PBEsol gives BaAgAuTe₂ [Cmme] an enthalpy of formation of -0.67 eV/atom.
r²SCAN predicts that Cd₄SSeTe₂ [R3m] has an enthalpy of formation of -0.64 eV/atom.
PBEsol predicts that KLiTa2O6 [Fm-3m] has an enthalpy of formation of -2.70 eV/atom.
rMS-RPBEl gives MgIrPtZn [F4̄3m] an enthalpy of formation of -0.41 eV/atom.
PET-OMat-S (machine-learned potential) predicts that HgAs₂ [Pna2₁] has an enthalpy of formation of 0.09 eV/atom.
HSE06 gives KGaSe₂ [I4̄2d] an enthalpy of formation of -1.05 eV/atom.
PBEsol predicts that FeCu4In [F-43m] (remark: not the ground state) has an enthalpy of formation of 0.18 eV/atom.
PBEsol predicts that InAl2Ga4P4Sb3 [Cm] has an enthalpy of formation of -0.24 eV/atom.
r2SCAN+D3(BJ) gives Mo₂S₃Se [P3m1] an enthalpy of formation of -0.97 eV/atom.
PET-OMat-S (machine-learned potential) predicts that TiFeMo [Imma] has an enthalpy of formation of -0.09 eV/atom.
LDA predicts that AlInGaAsP₂ [C222₁] has an enthalpy of formation of -0.37 eV/atom.
LDA predicts that A15 Mo3Sn [Pm-3n] has an enthalpy of formation of 0.01 eV/atom.
LDA gives MgAg₂SiSe₄ [I4̄] an enthalpy of formation of -0.48 eV/atom.
PBEsol gives YInF₆ [Fm3̄m] an enthalpy of formation of -3.32 eV/atom.
LDA gives Sn₃Ge₄C₃ [Cm] an enthalpy of formation of 0.59 eV/atom.
rVV10 gives WTi₃SSe₇ [P3m1] an enthalpy of formation of -0.86 eV/atom.